{"formula": "Sn3GeSSe7", "sg": "Pm", "xc": "SevenNet-0+D3(BJ) (machine-learned potential)", "formation energy per atom [eV atom⁻¹]": -0.39}
{"formula": "hexagonal Pd2ThH2", "sg": "P6/mmm", "case": "(11-20) face, 6.9 Å film", "xc": "r²SCAN", "density of states within about 0.2 eV of the Fermi energy [states/eV per atom]": 0.519}
{"formula": "In2GaAl3N6", "sg": "P3m1", "xc": "PBE", "lattice constant a [Å]": 3.274, "c lattice constant [Å]": 16.23}
{"formula": "cubic AgRbCs2F6", "sg": "Fm-3m", "case": "neutral vacant Ag site, 40-atom cell, from the pure elements", "xc": "PBEsol", "remark": "doubtful", "formation energy E_f [eV]": 4.79}